{"compound": "amorphous HfO2 with 6.7 OH per nm²", "system": "HfCl4 adsorbed on a full inhibitor layer of HCOOH (bound by HCOOH + OH* → CHO2* + H2O; 6.7 per nm²), 1.19 nm² cell", "method": "optB88-vdW//r2SCAN+rVV10", "remark": "not checked against measurements; one patch of a glass that a learned potential made", "adsorption energy for molecular (undissociated) adsorption, negative if favorable [eV]": -1.23}
{"compound": "bare Cu(110)", "system": "MoCl5 adsorbed on a full inhibitor layer of aniline (bound by aniline → C6H6N* + ½ H2; 3.7 per nm²), less one molecule per cell,, 1.08 nm² cell", "method": "rev-vdW-DF2//r2SCAN+rVV10", "remark": "not checked against measurements", "adsorption energy for molecular (undissociated) adsorption, negative if favorable [eV]": -2.99}
{"compound": "NH-covered TiN(111) with one group on every site that the next nitrogen layer would occupy", "system": "(cyclopentadienyl)tris(dimethylamido)hafnium adsorbed, A = 0.93 nm² per cell", "method": "RPBE//r2SCAN+rVV10", "remark": "not checked against measurements", "adsorption energy for molecular (undissociated) adsorption, negative if favorable [eV]": 0.69}
{"compound": "clean (101̄0) surface of ruthenium", "system": "tetrakis(dimethylamido)hafnium adsorbed, A = 0.92 nm² per cell", "method": "r2SCAN+rVV10", "remark": "crowded by its periodic images; its electronic state is in doubt; r2SCAN+rVV10's magnetism here may be an artefact", "adsorption energy for molecular (undissociated) adsorption, negative if favorable [eV]": -4.63}